Simulation summary

crystal  symmetry  case  functional  phonon frequency at 50% of cumulative κ_lat (grain size 100 nm) [cm^-1]  phonon frequency at 90% of cumulative κ_lat (grain size 100 nm) [cm^-1]
CrPSe3S  C2/m  at a temperature of 600 K  r2SCAN+rVV10  41  131
Mn2AlCr3Se8  R-3m  at 600 K  r2SCAN  59  128